Hf2SnS4Se2 (P3m1), +0.75% biaxial strain in the (0001) plane
functional: r2SCAN+rVV10
volume: 23.8 Å³ per atom

Cr₂MoSe₄Te₂ (P3m1), under 4.5 GPa
functional: LDA
remark: not the ground state; doubtful
volume: 19.2 Å³ per atom